Computed values

P1 S3 Sn1 (R-3, #148); SCAN (remark: doubtful: it includes the strain energy of another functional's geometry); formation energy from the elements: -0.37 eV/atom
KYF2I2 (R3m), sheet, 1 layer; r2SCAN meta-GGA (remark: doubtful: it includes the strain energy of another functional's geometry); formation energy from the elements: -2.55 eV/atom
Ba1 S1 Se1 (Cc, #9); SevenNet-0+D3(BJ) (machine-learned potential); formation energy from the elements: -1.51 eV/atom
InGaPSb (P3m1); GGA-PBEsol; formation energy from the elements: -0.16 eV/atom
As1 O8 P1 Y2 (I-4m2, #119); GGA-PBE (remark: doubtful: it includes the strain energy of another functional's geometry); formation energy from the elements: -2.66 eV/atom
Co1 Pt1 Si4 (P4/mmm, #123); GGA-PBE; formation energy from the elements: -0.40 eV/atom
Ca2 O5 S1 Ti2 (Amm2, #38); r2SCAN+rVV10; formation energy from the elements: -3.19 eV/atom
MnP-type nickel monosilicide; RPBE (remark: doubtful: it includes the strain energy of another functional's geometry); formation energy from the elements: -0.45 eV/atom [experimental value: formation enthalpy = -89.6 kJ/mol (298 K)]
TiNbGe2Si2 (F222); rev-vdW-DF2 (remark: doubtful: it includes the strain energy of another functional's geometry); formation energy from the elements: -0.38 eV/atom
C3 Hf2 Ti1 (I4/mmm, #139); SevenNet-0 (machine-learned potential); formation energy from the elements: -0.92 eV/atom
Cs1 Rb1 Se3 (Cmc21, #36); rSCAN (remark: doubtful: it includes the strain energy of another functional's geometry); formation energy from the elements: -0.92 eV/atom
Br2 N2 Nb1 Ta1 (P3m1, #156); GGA-PBE (remark: doubtful: it includes the strain energy of another functional's geometry); formation energy from the elements: -0.45 eV/atom
Li1 Na1 Nb4 O10 (C2/m, #12); r2SCAN meta-GGA (remark: doubtful: it includes the strain energy of another functional's geometry); formation energy from the elements: -2.68 eV/atom
costibite cobalt antimony sulfide; MACE-MPA-0 (machine-learned potential); formation energy from the elements: -0.35 eV/atom
N8 Nb1 Ti4 Zr3 (Pm, #6); GGA-PBE; formation energy from the elements: -1.62 eV/atom
Ba1 Li4 P2 (I41/amd, #141); PET-MAD-S 1.6 (machine-learned potential); formation energy from the elements: -0.82 eV/atom
alpha-PbO2-type GeO2 (Pbcn); GGA-PBE; formation energy from the elements: -1.55 eV/atom [experimental value: GeO2 (quartz type, P3121): formation enthalpy = -131.7 kcal/mol]
As3 Br3 Sb4 (C2/m, #12); r2SCAN+D3(BJ) (remark: doubtful: it includes the strain energy of another functional's geometry); formation energy from the elements: -0.22 eV/atom
Ge1 Sb2 Se2 Te2 (R3m, #160); GGA-PBE (remark: doubtful: it includes the strain energy of another functional's geometry); formation energy from the elements: -0.14 eV/atom
Se4 Sn1 Ti1 (C2/m, #12); DFT-LDA (remark: doubtful: it includes the strain energy of another functional's geometry); formation energy from the elements: -0.67 eV/atom
Hf3 Mo1 N6 Ti2 (P-62m, #189); DFT-LDA; formation energy from the elements: -1.91 eV/atom
Al1 In1 Na2 O12 Si4 (C2, #5); r2SCAN meta-GGA (remark: doubtful: it includes the strain energy of another functional's geometry); formation energy from the elements: -2.84 eV/atom
chalcopyrite AGSe (I-42d, #122); vdW-DF2 (remark: doubtful: it includes the strain energy of another functional's geometry); formation energy from the elements: -0.34 eV/atom [experimental value: formation enthalpy = -0.6203 eV/atom (298 K, EMF)]
Ag2 Sb2 Se3 Te1 (I4/mmm, #139); SevenNet-l3i5 (machine-learned potential); formation energy from the elements: -0.10 eV/atom